Calculated properties

* the gas-phase dissociative ionization e⁻ + toluene → CH2Ph + H⁺ + 2 e⁻: PBE0-D3(BJ)//ωB97X-D3(BJ) thermodynamic energy threshold E_thr at 0 K 17.31 eV